Calculated properties

At the PBEsol level, CmCo2 [Fd-3m] (remark: not the ground state) shows a lowest zone-center optical phonon frequency (negative if imaginary) of 106.2 cm⁻¹.
At the HSE06 level, AlFe2Si [P4/mmm] (biaxially strained by -3.6% in the (100) plane) shows a density of states within about 0.2 eV of the Fermi energy of 0.255 states/eV per atom, a mean magnitude of the group velocity on the Fermi surface of 6.346 10⁵ m/s, a total energy per atom referenced to zero strain of 47.85 meV per atom and a mean in-plane normal stress in the tension-positive convention of -21.14 GPa.